DFT results

r2SCAN meta-GGA predicts that metallic silver (Ag) in Fm-3m (under [110] uniaxial tensile stress) has a separation of the neighboring silver atoms pulled apart most under tensile loading to 0% strain of 2.903 Å, a separation of the neighboring silver atoms pulled apart most under tensile loading to 1% strain of 2.932 Å, a separation of the neighboring silver atoms pulled apart most under tensile loading to 2.5% strain of 2.976 Å, a separation of the neighboring silver atoms pulled apart most under tensile loading to 5% strain of 3.049 Å, a separation of the neighboring silver atoms pulled apart most under tensile loading to 6.2% strain of 3.085 Å and a separation of the neighboring silver atoms pulled apart most under tensile loading to 6.9% strain of 3.103 Å.